Simulation summary

## C2 adsorbed on the Mo (111) facet
rev-vdW-DF2 results
remark: this method missed its lab check
formation energy referenced to gas-phase CH4 and H2: 1.52 eV

## Ru(10-15) with adsorbed cyclo-C(CHC)CH(O)CHCHCHCH
r2SCAN+rVV10//rev-vdW-DF2 results
remark: the same calculation in rev-vdW-DF2 missed its lab check
reaction energy to form it from the gases CH4, H2O and H2: 7.03 eV

## F interstitial defect in amorphous InGaZnO4, at a site where it rests at charge -1 as a fluoride ion, with F bonded to Zn at 1.98 Å, In at 2.23 Å, Zn at 2.36 Å, Zn at 2.39 Å, Fermi level at the conduction band minimum, against ½F2
HSE06 results
remark: a learned potential made the glass; not checked against measurements; one site in one model; includes a lasting rearrangement of the glass
E^f (q = -1): -3.35 eV